Computed values

the reaction HfH(cyclo[CCHCHCHCH])Cp(NH)* → HfH(cyclo[CCHCHCHCH])(Cp)* + NH* on Hf/N-terminated HfN(100)
functional: RPBE//rev-vdW-DF2
remark: this method puts whole depositions too far uphill
energy change of the surface reaction, each species adsorbed on its own: 1.45 eV

reaction Ru(Me-amd)2* → Ru(Me-amd)* + Me-amd* on Al/Ru-terminated RuAl(110), Me-amd: N,N'-dimethylacetamidinate
functional: rev-vdW-DF2
remark: this method puts whole depositions too far uphill
energy change of the surface reaction, each species adsorbed on its own: 0.59 eV

elementary step cyclo[C(O)CH2CH2CCHCH2CH2CH]* + O* -> cyclo[C(O)CCH2CH2CHCCH2CH2]* + OH* on the Pt(111) surface
functional: r2SCAN+rVV10//rev-vdW-DF2
remark: not checked against measurements
energy change of the surface reaction, each species adsorbed on its own: -0.09 eV

reaction MoH* + H* → Mo* + H2* on Mo/Si-terminated tetragonal MoSi2(110)
functional: r2SCAN+rVV10//rev-vdW-DF2
remark: this method puts whole depositions too far uphill
energy change of the surface reaction, each species adsorbed on its own: 0.19 eV

reaction Ir(CH2CH)(C2H4)(acac)* → Ir(C2H4)(acac)* + CH2CH* on Ir(100), acac: acetylacetonate
functional: RPBE//rev-vdW-DF2
remark: this method puts whole depositions too far uphill
energy change of the surface reaction, each species adsorbed on its own: -0.39 eV

the reaction SiI2CH3* → SiICH3* + I* on Si/Ti-terminated C54-TiSi2(131) (axes a < b < c)
functional: RPBE//rev-vdW-DF2
remark: not checked against measurements
energy change of the surface reaction, each species adsorbed on its own: -0.36 eV

bare α-quartz SiO2(0001), closed by siloxane bridges, reaction GaMe3 → GaMe2* + Me* (dissociative adsorption), 1.44 nm² cell
functional: HSE06-D3(BJ)//r2SCAN+rVV10 with a ωB97M-V cluster correction
remark: not checked against measurements; another bond may react more easily; may be largely strain
reaction energy relative to the separated reactants: 2.19 eV

bare monoclinic HfO2(-111), ligand transfer O* + MoF6 → O-MoF5* + F*, which hands F to a top Hf atom (originally bonded to 6 O), 1.31 nm² cell
functional: HSE06-D3(BJ)//r2SCAN+rVV10
remark: not checked against measurements; a halogen has also taken the site of a surface O
reaction energy from the separated reactants to the product, at the best site found: -3.91 eV

a-CaMgSi2O6, reaction Mg-O + HF → Mg-F + H-O of one molecule with one Mg-O bond, single typical site, bond length 2.14 Å, first shell of target Mg: 4 O, of leaving O: 1 Si and 3 Mg, angles to the bond at O: 88°, 116°, 133°
functional: r2SCAN+rVV10
remark: this method missed its lab check on reaction energies; a learned potential made the glass; other bonds change too; the search is unsure in glasses with a metal; the molecule falls apart with no barrier
net reaction energy E_rxn (reference: molecule in vacuum and empty glass matrix, negative values favorable): -0.91 eV

Si2H6(ads) → 2 SiH3(ads) on Ru(0001) with 11.8 preadsorbed F atoms per nm², A = 1.02 nm²
functional: optB88-vdW//rev-vdW-DF2
remark: not checked against measurements; it may split as it lands; an adsorbed state may be short-lived
energy change of the surface reaction, each species adsorbed on its own: -0.46 eV

the reaction Ni(dmap)2* → Ni(dmap)* + dmap* on Al-terminated NiAl(100), dmap: 1-dimethylamino-2-propoxide
functional: rev-vdW-DF2
remark: this method puts whole depositions too far uphill; a bond is so stretched that an adsorbate may be little more than its pieces
energy change of the surface reaction, each species adsorbed on its own: -0.78 eV

Ge(001)-(2×1), bare except at the reaction site, reaction SnH2* → Sn* + H2(g) (elimination from an adsorbed fragment; the group's H leaves with one of its own H atoms) bridging neighbouring atoms of two dimers in one row (Ge and Ge), surface supercell of 2.56 nm²
functional: HSE06-D3(BJ)//r2SCAN+rVV10
remark: not checked against measurements; a state with two lone dangling bonds may have a lower, spin-polarized form; the surface rearranged as it relaxed
reaction energy with products at infinite separation: 0.31 eV
ΔE(ads. products), pre-desorption reaction energy: 0.21 eV
product desorption energy: 0.10 eV

bare (10-10) surface of wurtzite ZnO, reaction Ta(NMe2)5 → Ta(NMe2)4* + NMe2* (dissociative adsorption), surface supercell of 1.34 nm²
functional: RPBE//r2SCAN+rVV10
remark: not checked against measurements; a structure isn't fully relaxed; charge probably enters the slab's conduction band, so it's sensitive to the k-mesh and method
reaction energy at the most stable site found, from separated reactants to product: 0.24 eV

formation of Rh(acac)2* + acac* from Rh(acac)3* on Rh(100), acac: acetylacetonate
functional: RPBE//rev-vdW-DF2
remark: this method puts whole depositions too far uphill
energy change of the surface reaction, each species adsorbed on its own: -0.65 eV

dissociation step SiH3CH3(a) → CH3(a) + SiH3(a) on the Si-terminated Mo3Si(110) slab with extra Si preadsorbed at an areal density of 8.9 nm⁻², A = 1.35 nm²
functional: RPBE//rev-vdW-DF2
remark: not checked against measurements
energy change of the surface reaction, each species adsorbed on its own: -0.93 eV

Al(CH3)I* → Al(CH3)* + I*, Al/Cu-terminated θ-CuAl2(101)
functional: r2SCAN+rVV10//rev-vdW-DF2
remark: this method puts whole depositions too far uphill
energy change of the surface reaction, each species adsorbed on its own: -0.26 eV